Simulation summary

Sc3AuBe3Si2 [P-6, No. 174]; r2SCAN; ρ 4.95 g/cm³; energy above the convex hull of competing phases 187 meV atom⁻¹; cohesive energy 4.47 eV atom⁻¹; DOS at the Fermi level 0.48 per eV per atom
SrAs2O6 [P-31m]; r²SCAN+rVV10; ρ 4.99 g/cm³; energy above the convex hull of competing phases -97 meV atom⁻¹; cohesive energy 4.79 eV atom⁻¹
CsLi2TlCl4 [P-4m2]; r²SCAN+rVV10; ρ 4.03 g/cm³; energy above the convex hull of competing phases 39 meV atom⁻¹; cohesive energy 3.37 eV atom⁻¹
Be2GeSe4 [I-4, No. 82]; r²SCAN+rVV10; ρ 4.74 g/cm³; energy above the convex hull of competing phases 34 meV atom⁻¹; cohesive energy 3.87 eV atom⁻¹